First-principles data

Pd8AuBi2 [C2/m] was studied in r2SCAN+rVV10, where its volume per atom equals 17 A^3/atom.

Within r2SCAN, a dilute F solute in Ti2V2C3 [C2/m] is found to have a C-site substitutional solution enthalpy of F of -2.81 eV, a heat of solution of fluorine on the carbon sublattice at the solubility limit of 1.86 eV and a change in supercell volume on replacing one carbon atom with fluorine of 1.5 Å3.

Sr3Ni2Ga3 [C2/m] was studied in r2SCAN, where its density equals 5.03 g/cm3, its signed distance to the hull of all other phases (positive above) equals 47 meV atom⁻¹, its cohesion energy equals 3.29 eV/atom and its DOS at the Fermi level equals 0.47 per eV per atom.

Within r2SCAN, α-gallium orthoarsenate is found to have a separation between the STH level and the top of the valence band of 2.17 eV and a hole self-trapping energy of 0.88 eV.

Within r2SCAN, W2AlC [P6_3/mmc] is found to have a net magnetic moment μ of 0.0 μ_B/atom.

GdNi2Ga [Pmma] was studied in r2SCAN, where its ΔE_f equals -0.5 eV/atom.

Within r2SCAN, ordered Hf0.5Zr0.5N(10-14) [R-3m] is found to have an electron work function of 2.1 eV.

Within the study of a defect (r2SCAN+rVV10, against HSE06's band edges, with one trapped carrier's self-interaction removed), Ag on Pb's site in Cs2PbO2 [P-1] is found to have an E_form (mid-gap Fermi level, growth conditions favoring the defect) of 0.85 eV.

Within r2SCAN, Th2Ru12As7 [P-6] is found to have a volume per atom of 16 A^3/atom.

Y6WO12 [R-3] was studied in HSE06, where its calculated band-gap energy equals 4.5 eV.

ZnMo8O10 [I4_1md] was studied in r2SCAN+rVV10, where its volume per atom equals 11 A^3/atom.

Within r2SCAN, Ca4ZnO5 [C2/m] is found to have a ΔE_f of -2.8 eV/atom.

Within r2SCAN0, Ca23CrZr4O32 [P2/m] is found to have a density of 3.60 g/cm3 and a signed distance to the hull of all other phases (positive above) of 34 meV atom⁻¹.

Within r2SCAN+rVV10, ordered MgTe0.25Se0.75 [R-3m] is found to have a calculated band-gap energy of 1.0 eV.

Eu2InGe [Pbcm] was studied in r2SCAN+rVV10, where its elongation of the equilibrium crystal shape equals 1.01, its equilibrium morphology flatness equals 1.19, its surface area fraction of the dominant form on the equilibrium crystal shape equals 40 %, its surface energy weighted by Wulff facet area fractions equals 0.889 J/m2, its formation energy E_f of 5 nm NPs equals -0.521 eV/atom and its Wulff shape sphericity Ψ equals 0.95.

RhAs (rhodium monoarsenide) [Pnma] was studied in r2SCAN, where its incompressibility equals 172 GPa.

HgTi(BO3)2 [R-3] was studied in r2SCAN, where its net magnetic moment μ equals 0.0 μ_B/atom.

BaBiO(BO3) [Pna21] was studied in r2SCAN, where its incompressibility equals 53 GPa.

Within r2SCAN, CaSb2S2F4(110) [I4/mmm] (remark: perhaps lowered by a distortion) is found to have a surface energy γ of 0.3 J/m2.

orthorhombic BVO was studied in HSE06, where its calculated band-gap energy equals 3.7 eV.

Within r2SCAN+rVV10, AgCd2AlSe4 [I-42m] is found to have a density of 5.33 g/cm3, a signed distance to the hull of all other phases (positive above) of -1 meV atom⁻¹ and a cohesion energy of 3.26 eV/atom.

BiIn3Te4 [I4/mmm] was studied in r2SCAN+rVV10, where its incompressibility equals 47 GPa.

Rb2NaAu2 [Immm] was studied in r2SCAN, where its incompressibility equals 12 GPa.

Within r2SCAN, the (110) surface of LaPtAl3 [I4mm] is found to have a surface energy γ of 1.4 J/m2.